DFT results

Q: What does DFT (r2SCAN) give for hexagonal MgNiZr (space group No. 189)?
A: The DOS near E$_F$ (about ±0.2 eV) is 0.806 states/eV per atom, the VRH shear modulus G is 31.02 GPa, the E$_{VRH}$ is 84.86 GPa, the elastic constant C$_{11}$ is 137.9 GPa, the elastic constant C$_{12}$ is 91.71 GPa and the elastic constant C$_{13}$ is 94.16 GPa.

Q: What does r2SCAN+rVV10 give for orthorhombic Ag$_2$Al$_6$Cu (space group No. 71)?
A: The DOS near E$_F$ (about ±0.2 eV) is 0.280 states/eV per atom.

Q: What does DFT (PBEsol) give for monoclinic C$_4$Pb$_5$Si (space group No. 8)?
A: The DOS near E$_F$ (about ±0.2 eV) is 0.383 states/eV per atom.

Task: estimate the DFT (PBEsol) result for tetragonal Au$_2$CuIn (space group No. 123) (using the Ni$_2$CuIn cell parameters).
Answer: DOS near E$_F$ (about ±0.2 eV) 0.244 states/eV per atom

Task: estimate the DFT-LDA result for rhombohedral As$_2$O$_2$Pt (space group No. 166) (remark: doubtful).
Answer: DOS near E$_F$ (about ±0.2 eV) 0.338 states/eV per atom

Q: What does DFT (r2SCAN) give for hexagonal Ag$_3$Al$_2$Sr (space group No. 191) (uniaxially strained by +3% along [0001])?
A: The DOS near E$_F$ (about ±0.2 eV) is 0.428 states/eV per atom and the longitudinal stress in uniaxial tension (+) or compression (−) is 2.846 GPa.

Q: What does DFT (r2SCAN) give for tetragonal Ge$_2$Ni$_2$PtRu (space group No. 99)?
A: The DOS near E$_F$ (about ±0.2 eV) is 0.791 states/eV per atom, the spin polarization P close to the Fermi level is -39.57 % and the maximum local spin moment is 0.777 Bohr magnetons.

Task: estimate the DFT-LDA result for RhCu5 (space group P-3m1).
Answer: DOS near E$_F$ (about ±0.2 eV) 0.552 states/eV per atom

Q: What does WC give for cubic Au$_7$Ru (space group No. 225) (using the RuIr$_7$ cell parameters)?
A: The DOS near E$_F$ (about ±0.2 eV) is 0.659 states/eV per atom and the maximum local spin moment is 0.000 Bohr magnetons.

Q: What does v2-sregTM give for tetragonal Co$_3$Cu$_2$NiPd$_2$ (space group No. 115) (using the Co$_3$Pt$_2$Pd$_2$Ni cell parameters)?
A: The DOS near E$_F$ (about ±0.2 eV) is 0.982 states/eV per atom, the spin polarization P close to the Fermi level is -67.42 % and the maximum local spin moment is 2.005 Bohr magnetons.

Q: What does MS2 give for gamma-FeSi$_2$ (biaxially strained by +1.5% in the (111) plane)?
A: The DOS near E$_F$ (about ±0.2 eV) is 0.869 states/eV per atom and the average v$_F$ is 4.124 10⁵ m/s.

Task: estimate the DFT-LDA result for Mn5Ir (space group Amm2) (on the lattice of Mn5Ni).
Answer: DOS near E$_F$ (about ±0.2 eV) 1.042 states/eV per atom